First-principles data

Compound & Symmetry & Case & measured & Method & Remark & ΔE$_f$ [eV per atom] \\
\hline
AlAu$_7$ & Fm$\bar{3}$m, cubic & - & - & PET-OMat-S (machine-learned potential) & - & -0.1 \\
LaRu2In2B & P4/mmm & - & - & HSE & doubtful: it includes the strain energy of another functional's geometry & -0.5 \\
Al$_2$Cd$_3$O$_6$ & R3m, rhombohedral & - & - & MACE-MPA-0 (machine-learned potential) & - & -1.9 \\
BiMg$_6$Ca$_3$Sb$_2$As$_3$ & P31m, trigonal & - & - & r²SCAN & - & -1.0 \\
Ti$_2$ZrCr$_2$CN$_4$ & Imm2, orthorhombic & - & - & MS-PBEl & doubtful: it includes the strain energy of another functional's geometry & -1.0 \\
potassium hexabromotitanate & I4/m, tetragonal & - & K2TiBr6 (phase not stated): formation enthalpy = -1493 kJ/mol, or -1.719 eV/atom & r²SCAN & - & -1.8 \\
WMoV$_4$Ti$_2$C$_4$ & Cm, monoclinic & - & - & GGA-PBEsol & - & -0.5 \\
CdCuF$_5$ & C2/m, monoclinic & - & - & GGA-PBEsol & - & -1.6 \\
Sn$_5$In$_2$Ti$_4$Ge & Cm, monoclinic & - & - & vdW-DF-C09 & doubtful: it includes the strain energy of another functional's geometry & -0.2 \\
Au$_2$MgSiSe$_4$ & I$\bar{4}$2m, tetragonal & - & - & rev-vdW-DF2 & - & -0.3 \\
Zn$_6$HfY$_5$ & Immm, orthorhombic & - & - & r²SCAN+D3(BJ) & doubtful: it includes the strain energy of another functional's geometry & -0.3 \\
Sr$_6$CSeCl$_6$ & P4/mmm, tetragonal & - & - & r²SCAN & - & -2.1 \\
Bi$_2$Sr$_4$O & I4/mmm, tetragonal & - & - & vdW-DF-C09 & - & -1.7 \\
TiGe$_3$ & Cmcm, orthorhombic & - & - & GGA-PBEsol & - & -0.3 \\
HgCd$_6$S$_3$Te$_4$ & R3m, rhombohedral & - & - & PET-MAD-S 1.6 (machine-learned potential) & - & -0.6 \\
ZrPt$_3$O & Pm$\bar{3}$m, cubic & - & - & GGA-PBEsol & - & -0.1 \\
TaS3 & Cmcm & - & - & MACE-MPA-0 (machine-learned potential) & doubtful: it includes the strain energy of another functional's geometry & -0.8 \\
Pd$_2$ZrLi & P6$_3$/mmc, hexagonal & - & - & r²SCAN & - & -0.6 \\
Al$_4$CoIr$_5$ & P4/mmm, tetragonal & - & - & vdW-DF-C09 & doubtful: it includes the strain energy of another functional's geometry & -0.7 \\
CdHg$_2$Te$_3$ & P$\bar{3}$m1, trigonal & - & - & DFT-LDA & - & -0.1 \\
CaTaNO2 & I4/mcm & - & - & r²SCAN & - & -2.7 \\
CuMgPI & Pmm2, orthorhombic & - & - & DFT-LDA & doubtful: it includes the strain energy of another functional's geometry & -0.3 \\
Sn$_2$Mg$_2$S$_3$Se & R$\bar{3}$m, rhombohedral & - & - & GGA-PBEsol & - & -0.9 \\
HfNi3Si4 & Pm & - & - & GGA-PBEsol & - & -0.5 \\
V$_2$CaSrO$_7$ & C2, monoclinic & - & - & r²SCAN & - & -3.0 \\
Sn$_5$Al$_6$ & R$\bar{3}$c, rhombohedral & - & - & r²SCAN+D3(BJ) & doubtful: it includes the strain energy of another functional's geometry & 0.2 \\
TaSnSi6C4Ge4 & Amm2 & - & - & rSCAN & doubtful: it includes the strain energy of another functional's geometry & 0.3 \\
double perovskite PtNiLa$_2$O$_6$ & - & in the ferromagnetic phase & - & GGA-PBEsol & - & -2.2 \\
AlScLi$_2$O$_4$ & R$\bar{3}$m, rhombohedral & - & - & SevenNet-l3i5 (machine-learned potential) & - & -2.6 \\
Na$_2$CsAsSe$_4$ & I$\bar{4}$2m, tetragonal & - & - & SCAN+rVV10 & - & -0.9 \\
RbAuF6 & R-3m & - & - & PET-MAD-S 1.6 (machine-learned potential) & - & -1.7 \\
Ce2S2Te & I4/mmm & - & - & GGA-PBEsol & - & -1.6 \\